At the r2SCAN level, WNi₃Cu₂ [P4/mmm] (at the lattice parameters of WNi₃Zn₂) shows a ρ(300 K) of 15.3 micro-ohm cm.
According to PBEsol, Co₂B (dicobalt boride) [I4/mcm] has a lowest ω_opt(Γ) (< 0 if imaginary) of 162.9 cm^-1.
According to LDA, W₂Ru₃Ag₃ [Amm2] has a D(E) averaged from about 0.2 eV below to about 0.2 eV above E_F of 0.605 states/eV per atom.
At the PBEsol level, CsLaLuF7 [Amm2] (remark: doubtful: two programs disagree under PBEsol) shows an electron effective mass m* of 0.70 m_e.
According to r²SCAN+D3(BJ)-ATM, ordered Sr₂BO₃Br₀.₅Cl₀.₅ [P3m1] has a V/N of 17.5 A^3/atom.
According to TM, HfRh4Zn2Al [P4/mmm] has a V/N of 14.0 A^3/atom.
According to PBEsol, LuSc₃GaN₅ [R3m] has a lowest ω_opt(Γ) (< 0 if imaginary) of 79.98 cm^-1.
According to PET-MAD-S 1.6 (machine-learned potential), NaSnGaF₆ [P312] has an elastic stiffness c44 of 29.94 GPa, a Voigt-Reuss-Hill Poisson ratio ν_VRH of 0.364, a polycrystalline longitudinal elastic wave velocity v_l of 4.383 km/s, an isotropic aggregate V_S of 2.027 km/s and a Debye temperature derived from elastic moduli of 279.6 K.